| Crystal | Space group | Case | Method | Remark | Result |
|---|---|---|---|---|---|
| zircon-type HfSiO₄ | - | Er_{Si} defect | r2SCAN | this charge state isn't settled | shortest Er–O bond length, q = +3 1.99 Å; magnitude of the Er displacement from its lattice site for defect charge +3 1.56 Å; shortest Er–O bond length, q = +2 2.02 Å; magnitude of the Er displacement from its lattice site for defect charge +2 1.38 Å; shortest Er–O bond length, q = 0 2.00 Å; magnitude of the Er displacement from its lattice site for defect charge 0 0.52 Å |
| amorphous oxide with a metal composition of In:Ga:Zn = 1:4:1 | - | H atom (neighbours Ga at 1.57 Å (which has 3 O); nearest O at 2.40 and 2.73 Å) at an O vacancy with one H 3.1 Å away (charge -1; as H on metal; the missing O was bonded to 3 Ga; the metals nearest to the vacant site are Ga at 1.6 Å, Ga at 2.3 Å, Ga at 2.6 Å, Ga at 3.0 Å and Zn at 3.2 Å) | LAK on r²SCAN geometries | such values missed their lab check, which had only other elements; a learned potential made the glass; it may ionize in a larger cell; metals trap two of the electrons, and in HSE06 such forms are almost never as stable as charge +1; includes a lasting rearrangement of the glass | ²H quadrupole coupling C_Q (eQV_zz/h) 0.082 MHz; η_Q 0.18 |
| hydroxylated monoclinic HfO₂(1̄11) with terminal and bridging OH densities of 2.3 and 2.3 nm⁻² respectively | - | band of the Si-O stretch of O bonded to Hf and Si (one mode per cell) at the reacting site after the step O-H* + Si(nPr)Cl3 → O-Si(nPr)Cl2* + HCl, supercell cross-section 1.3 nm² | PBEsol | the product may have lower forms | mean bond distance of the stretching bonds 1.656 Å |
| m-ZrO₂ | - | Sr_{Zr}–Ga_{Zr} center, charge -3, atom: Sr with 7 O at 2.30 to 2.54 Å, part of the defect | PBEsol ΔSCF on r²SCAN geometries | such values missed their lab check, which had only other elements | Sr 3d BE shift referenced to the strontium-on-zirconium defect with charge -2 0.13 eV |
| reaction Ti(CH₃CH(CH₂)O)* → Ti* + CH₃CH(CH₂)O* on Si/Ti-terminated Ti₅Si₃(0001) | - | - | harmonic transition-state theory on optB88-vdW//rev-vdW-DF2 | the same calculation in rev-vdW-DF2 missed its lab check on barriers; the program warned about an electronic state; the barrier may be too low, as DFT didn't follow the whole path | base-10 logarithm of the per-site reverse rate constant in s⁻¹ at 300 °C and unit coverages 4.8 |
| zinc-blende InP | F-43m | Si on In's site next to interstitial H, charge +1, spin 1/2, about C3v symmetry, nucleus: P with 1 H at 1.58 Å and 3 In at 2.55 Å, with the most spin | PBEsol on HSE06 geometries | this charge is never the stable one | spin density integrated over the atom's Voronoi cell 0.261 electrons |
| magnesium- and tin-codoped wurtzite AlN, with 25% and 25% of cation sites occupied, respectively | - | no applied stress, one quasirandom Al₂₄Mg₁₂Sn₁₂N₄₈ supercell, lowest-energy route found for polarity inversion of 48 f.u., path unconstrained | r²SCAN+rVV10 | not checked against measurements | ΔE_sw (switching barrier) 82.5 meV per formula unit |
| α-quartz SiO₂(101̄0) with 7.6 vicinal silanols per nm² | - | Si atom (in C5H16NSi, which has no bond to the surface; bonded to N and 3 C) of reacted SiMe3(NMe2) (turned into C5H16NSi (with H from the slab, with no bond to the surface)), at a coverage of 0.76/nm² | PBEsol ΔSCF on r²SCAN+rVV10 geometries | its lab check passed, but had no case like this; other products may be lower | Si 2p3/2 binding energy (referenced to the vacuum level of the adsorbate-free surface, calibrated to one measured line) 107.21 eV; Si 2p3/2 relative binding energy (substrate line set to zero) -1.32 eV |
| clean bixbyite Y₂O₃(111) surface | - | etch step *Y + *OH + HBr(g) → *Y-Br + H2O(g) (HBr turning OH into H2O; once the site has reacted with 1 HBr), supercell cross-section 1.94 nm² | HSE06-D3(BJ)//r²SCAN+rVV10 | not checked against measurements | forward barrier from the adsorbed state 0.47 eV; transition-state energy relative to the separated reactants 0.05 eV; reverse barrier from the adsorbed products 1.25 eV; effective barrier (largest energy rise from an earlier to a later state along the pathway, including desorption) 0.62 eV |
| Si,Sn-codoped polar orthorhombic HfO₂ (Pca2₁) with 6.25% Si and 6.25% Sn on the cation sites | - | cell and ions relaxed to zero stress, single Hf₂₈Si₂Sn₂O₆₄ SQS cell | r²SCAN+rVV10 | the polar phase is strongly distorted | effective coordination number around O 3.0; average bond length of O 2.066 Å |
| hexagonal La₂O₃ | P3̄m1 | Zr_{La}–Y_{La} center, charge 0, spin 1/2, about Cs symmetry, nucleus: O with 1 Zr at 2.06 Å and 3 La at 2.45 to 2.94 Å, 2.06 Å from the atom with the most spin | HSE06 | this charge is never the stable one | p-orbital spin population in the atom's PAW sphere 0.004 electrons |
| corundum (Al₂O₃) | - | Zn_{Al}–F_{O} center, global-minimum configuration found for each charge state | HSEsol | not checked against measurements | lowest principal value of the force dipole tensor at defect charge q = 0 (positive when it dilates the crystal) 6.9 eV; intermediate eigenvalue of the elastic dipole tensor in charge state 0 (positive for lattice expansion) 9.7 eV; maximum eigenvalue of the elastic dipole tensor P_ij for q = 0 (positive = expansive) 11.4 eV |